amorphous HfO2 with 6.7×10¹⁴ OH/cm², reaction O-H* + Ru(EtCp)2 → O-Ru(EtCp)* + EtCpH (Ru(EtCp)2 = bis(ethylcyclopentadienyl)ruthenium) at a full inhibitor layer of trimethoxy(propyl)silane (bound by Si(nPr)(OMe)3 + H* → SiC5H13O2* + CH4O; 2.5 per nm²), 1.19 nm² cell, gas at 10 Pa; transition-state theory on ωB97M-V//r2SCAN+rVV10 (remark: not checked against measurements; from a constrained structure, not a true saddle; one patch of a glass that a learned potential made; the final products' energy is unknown; with estimated vibrations); log10(r_net / s⁻¹) per site at 150 °C, competing reactions neglected -48.7; log10(r_net / s⁻¹) per site at 250 °C, competing reactions neglected -39.7; log10(r_net / s⁻¹) per site at 350 °C, competing reactions neglected -33.6